First-principles data

With r2SCAN with semicore states, we obtain for an O atom (bonded to 4 Zn at 1.91 to 2.02 Å) in amorphous ternary oxide containing indium and zinc in a mole ratio of 1 to 3 (defect-free, quenched sample 5) (remark: such values missed their lab check; a learned potential made the glass) a ¹⁷O C_Q of -1.76 MHz.
With DD-PBE0 on HSE06 geometries, we obtain for a defect pair of Zr substituting for Al and Zn substituting for Al in α-Al2O3 (charge -1, spin 1/2, about C1 symmetry, nucleus: Al with 6 O at 1.85 to 2.01 Å, 3.52 Å from the atom with the most spin) an aluminum-27 nuclear quadrupole coupling eQV_zz/h of -5.81 MHz and a Voronoi spin population of the atom of 0.004 electrons.
Calculations on an O atom (bonded to 1 In, 1 Ga and 2 Zn at 1.95 to 2.10 Å) in amorphous In-Ga-Zn oxide (In:Ga:Zn = 2:1:2) (defect-free, quenched sample 7) with r2SCAN with semicore states (remark: such values missed their lab check; a learned potential made the glass) yield a ¹⁷O C_Q of 2.38 MHz.
Calculations on a surface Al atom (bonded to 9 Al, and to W of the adsorbate; level with the adsorbate-free surface's top heavy atom) beside intact adsorbed WF6 on bare Al(111) surface (coverage 0.91 per nm²) with r2SCAN+rVV10 (remark: partly dissociated, with a bond stretched by over 18%; at best metastable, as a reacted form is lower) yield a shortest Al-Al bond distance of 2.73 angstrom, a maximum Al–Al bond length of 2.91 angstrom and an Al–W bond length to the adsorbate of 2.75 angstrom.